DFT results

optB88-vdW run on Sn4GeSSe9 (space group Cm), sheet, 2 layers (remark: doubtful) finished: IP = 6.02 eV
rVV10 run on monoclinic Sb2S3 (space group P21/c, No. 14), sheet, 1-layer (remark: doubtful: it relaxed to a cell whose proportions differ from the given one's by over 8%) finished: IP = 5.53 eV
r2SCAN run on V2CdBr6, sheet finished: IP = 5.40 eV
HSE06 run on hexagonal CdCaPH (11-20) surface (space group P63mc, No. 186), thickness t = 6.3 Å finished: IP = 4.92 eV